Calculated properties

Compound  Symmetry  Case  Method  Cell parameter a [Å]  Unit cell dimension b [Å]  Unit-cell edge length c [Å]  Mean distance between the dopant and its 6 nearest neighbours [Å]  Relative change in volume per atom [%]
FeMgLiO₃  C2  Sn atom occupying a Fe lattice site, site fraction 1/8  r²SCAN  5.067  8.986  2.985  2.064  1.750